zinc blende BN, (V_B–Si_B) defect complex, charge 0, Cs symmetry
functional: DFT-r2SCAN
mean distance from Si to 2 N neighbours (for the defect's Si): 1.659 Å
net spin moment: 2 μB

wurtzite AlN, (Si_Al–Ca_Al) defect complex, charge +1, C1 symmetry
functional: HSE06 at r²SCAN's lattice
mean distance from Si to 2 N neighbours (for the defect's Si): 1.744 Å